At the HSE06 hybrid DFT level, freestanding monolayer 2H-MoSe2 with CO at the Se site (remark: a lower bound, as the guest's own compounds aren't counted; not checked against measurements) shows a formation energy of the neutral defect under Mo-rich conditions, with C from graphite and O from O2 gas of 0.04 eV and a formation energy of the neutral defect under Se-rich conditions, with C from graphite and O from O2 gas of 1.19 eV.
At the r²SCAN+rVV10 level, the band of the up-and-down vibration of H bonded to three Ru (one mode per cell) at the reacting site before the step NMe2* + H* → HNMe2 (earlier: HNMe2 dissociates at a bond to H) on Ru(0001) with no preadsorbed species (1.0 nm² cell) shows a band composition (share of the assigned motion) of 77 %.
At the scalar-relativistic CCSD(T) level, an isolated system of one neutral niobium atom and one neutral palladium atom (lowest electronic state found, classical scattering by the repulsive part of the potential, by centre-of-mass energy) (remark: not checked against measurements; less sure, as one determinant describes the pair poorly) shows a σm at 100 eV of 4.57 Å², a σm at 300 eV of 3.04 Å², a σm at 1000 eV of 1.78 Å² and a σm at 3000 eV of 0.957 Å².
According to optB88-vdW//rev-vdW-DF2, the reaction SiHF2* → SiF2* + H* on Ir(211) (remark: not checked against measurements) has a ΔE of reaction with adsorbates at infinite separation of -1.23 eV.
At the r2SCAN meta-GGA level, an O atom (neighbours Zn at 2.00 Å (which has 4 O), In at 2.05 Å (5 O), In at 2.14 Å (5 O), Zn at 2.18 Å (4 O)) in InGaZnO4 (amorphous, low density, 5.24 g/cm³) (defect-free, quenched sample 8) (remark: not checked against measurements; a learned potential made the glass) shows an O 1s XPS binding energy shift (initial-state approximation) referenced to the mean of all O sites in the defect-free film of -0.07 eV.
According to HSE06 on r²SCAN geometries, an O atom (bonded to 2 In and 1 Ga; 2.79 Å from the defect) at an O vacancy holding one H (charge +1; as H on metal; the missing O was bonded to 3 In and 1 Ga; nearest metals In at 2.2 Å, In at 2.2 Å, In at 2.3 Å, Ga at 2.4 Å and In at 3.1 Å) in amorphous 4:1:1 indium-gallium-zinc oxide (remark: such values missed their lab check; a learned potential made the glass) has a ¹⁷O QCC (C_Q) of 4.78 MHz.
According to HSE06-D3//r²SCAN+rVV10, NO on an a-SiO2 surface with an OH density of 4.1 nm⁻² (coverage 0.69 per nm², intact) (remark: the same calculation in r2SCAN+rVV10 missed its lab check; one small patch, and a learned potential made the glass; the surface is metastable, as it has a lower form) has an adsorption energy, negative when adsorption is favourable of -0.27 eV.
At the r²SCAN+rVV10//rev-vdW-DF2 level, Mo(321) with adsorbed CC(C)O (remark: the same calculation in rev-vdW-DF2 missed its lab check) shows a formation energy E_f with respect to gaseous CH4, H2O and H2 of 3.12 eV.
At the r²SCAN with half a core hole level, the mean spectrum of 8 random O atoms in amorphous In2O3 (a-In2O3) (defect-free, quenched sample 2, 1 eV broadening, energy scale calibrated to ZnO's measured peak) (remark: such values missed their lab check; a learned potential made the glass) shows a X-ray absorption onset E_onset at the O K edge (0.25 Mb criterion) of 531.16 eV, an intensity-weighted mean energy of the O K-edge absorption (528–548 eV) of 538.37 eV, an O K-edge XAS peak position (1st of 2 peaks) of 533.6 eV and an E_peak (O K-edge XAS, 2nd of 2 peaks) of 537.7 eV.
According to r²SCAN+rVV10, the reaction Si-O + H2O → Si-OH + H-O of one molecule with one Si-O bond in non-crystalline HfSiO4 (at one 1.65 Å bond picked for a low transition state, with the attacked Si bonded to 4 O, and the leaving O to 1 Si and 2 Hf at angles of 102° and 127° to the bond) (remark: a learned potential made the glass; other bonds change too; the attacked bond doesn't fully break) has a zero-point energy correction to the reaction energy (relative to the free gas and the empty glass) of 0.12 eV.
At the HSE06 ΔSCF on r²SCAN+rVV10 geometries level, a C atom (in C5H8O2; bonded to 2 C and O) of reacted acetylacetone (enol) (inserted into a surface Si-Si bond) on OH/H-terminated Si(100)-(2×1) (one of each per dimer, all OH on the same side of the dimer row) (coverage 0.85 per nm²) (remark: not checked against measurements; other products may be lower) shows an EB(C 1s) − EB(C 1s of Hacac gas, site bonded to O and 2 C with heavy atoms at 1.31, 1.38 and 1.49 Å) of -2.29 eV.
According to ωB97M-V//r²SCAN+rVV10, the reaction N-H* + N-SiH2Cl* → (N)2SiH2* + HCl (later ligand exchange; following N-H* + SiH2Cl2 → N-SiH2Cl* + HCl; the grafted Si is bonded to one NH of the surface) on β-Si3N4(0001) with 6.0 NH2 and 6.0 NH per nm² (1.50 nm² cell) (remark: r2SCAN+rVV10 missed its lab check on barriers; may be largely strain) has an activation energy of 1.76 eV.
According to PBEsol on r²SCAN+rVV10 geometries, a free-standing (111) slab of polar orthorhombic (Pca21) HfO2 with 4 cation layers (polar axis c, bare) (remark: not checked against measurements) has an E(parent bulk) − E(monoclinic P21/c bulk) of 60.0 meV per cation and an E_vac(P+ face) − E_vac(P− face) of -1.61 eV.
According to r2SCAN meta-GGA, an O atom (bonded to 1 Ga and 2 Zn; 2.25 Å from the defect) at an O vacancy holding one H (charge -1; as H on metal; the missing O was bonded to 2 Ga and 1 Zn; nearest metals Ga at 1.4 Å, Zn at 1.5 Å, Ga at 2.1 Å, Zn at 3.1 Å and Ga at 3.3 Å) in amorphous Ga-Zn oxide (Ga:Zn = 2:1) (remark: such values missed their lab check; a learned potential made the glass; metals trap two of the electrons, and in HSE06 such forms are almost never as stable as charge +1) has a ¹⁷O QCC (C_Q) of 4.53 MHz and an asymmetry ηQ of the quadrupole coupling tensor of 0.60.
According to r²SCAN+rVV10, a free-standing (110) slab of monoclinic (P21/c) ZrO2 with 8 cation layers (in-plane lattice relaxed, with areas as cut, bare) (remark: not checked against measurements) has a mean surface M–(μ_2-O) bond distance of 1.99 Å, an average Bader charge on surface O atoms bonded to 2 cations of -1.25 e, a mean surface M–(μ_3-O) bond distance of 2.12 Å and an average Bader charge on surface O atoms bonded to 3 cations of -1.32 e.
At the optB88-vdW//rev-vdW-DF2 level, the IrSi(011) surface step from IrF6* + SiCl3* to IrF5* + SiCl3F* (terminating layer Si, crystal axes b < a < c) (remark: the same calculation in rev-vdW-DF2 missed its lab check; only an estimate, as no saddle converged; further bonds break past the saddle) shows an ETS − EIS, with the reactants adsorbed separately as the initial state of 0.14 eV.
At the HSE06 on r²SCAN geometries level, an O atom (bonded to 3 In; 2.54 Å from the defect) at an O vacancy holding two H (charge +2; as one H on metal and a hydroxyl; the missing O was bonded to 4 In; nearest metals In at 2.1 Å, In at 2.3 Å, In at 2.6 Å, In at 2.6 Å and In at 3.3 Å) in amorphous In-Ga-Zn oxide (In:Ga:Zn = 4:2:3) (remark: such values missed their lab check; a learned potential made the glass) shows a ¹⁷O QCC (C_Q) of 6.77 MHz.
According to PBEsol ΔSCF on r²SCAN+rVV10 geometries, a Cl atom (bonded to Ge; Cl-Ge 2.13 Å; one of 3 alike) of intact adsorbed GeCl4 on amorphous Al2O3 surface at a coverage of 7.2 OH per nm² (coverage 0.90 per nm²) (remark: its lab check passed, but had no case like this; one small patch, and a learned potential made the glass; the surface is metastable, as it has a lower form; a bond of the surface opens) has a binding energy Eb of the chlorine 2p3/2 level with respect to the vacuum level of the surface without adsorbates (calibrated to one measured line) of 204.47 eV.
According to HSE06 (partly with r²SCAN force constants) + T-matrix and Boltzmann transport, Te replacing C in 4H-SiC (P63mc) (4H polytype, quasi-cubic (k) C site, charge +2, no free-carrier scattering, 1e20 defects/cm³, averaged over directions) (remark: the same calculation in r2SCAN missed its lab check on dopants that give free carriers; the defect's scattering is probably a little low; from a small supercell, whose images affect the defect strongly) has a lattice thermal conductivity at 300 K with defect scattering from force-constant changes only of 285 W/(m K).
At the LAK on r²SCAN geometries level, an O atom (bonded to 4 Ga; 2.56 Å from the defect) at an O vacancy (charge +2; the missing O was bonded to 1 In and 2 Ga; nearest metals Ga at 2.1 Å, Ga at 2.3 Å, Ga at 2.5 Å, In at 2.9 Å and Ga at 2.9 Å) in amorphous In-Ga-Zn oxide (In:Ga:Zn = 1:4:1) (remark: such values missed their lab check; a learned potential made the glass) shows a ¹⁷O QCC (C_Q) of -2.14 MHz.
At the transition-state theory on optB88-vdW//r²SCAN+rVV10 level, the reaction HfCl4 → HfCl3* + Cl* at a full inhibitor layer of aniline (bound by aniline → C6H6N* + ½ H2; 4.5 per nm²), less one molecule per cell, on bare TiN(100) slab (1.78 nm² cell, gas at 10 Pa) (remark: not checked against measurements; from a constrained structure, not a true saddle; the top may be a constrained point on the way into the layer; with estimated vibrations) shows an Arrhenius activation energy at 250 °C, relative to the adsorbed state of 0.50 eV, a lg(k/s⁻¹) for the reaction starting from the adsorbed state, 250 °C of 8.7, a log10 of the back-reaction rate constant in s⁻¹ at 250 °C of -9.3 and a log10 of the reactive sticking coefficient at 250 °C of -2.2.
According to PBEsol on r²SCAN geometries, Zn migration by the vacancy mechanism in HfN (Fm-3m) (on N's site, paired with a vacancy of N) (remark: the same calculation in r2SCAN missed its lab check) has an Ea for diffusion at constant cv of 3.27 eV.
At the r²SCAN+rVV10 level, HfF4(ads) on clean W(110) (coverage 0.88 per nm², intact) (remark: this method missed its lab check) shows an adsorption energy, negative when adsorption is favourable of -2.18 eV.